DFT results

Task: estimate the r²SCAN result for SrGa2GeSiO8 [P-1].
Answer: ΔH_f -2.47 eV atom⁻¹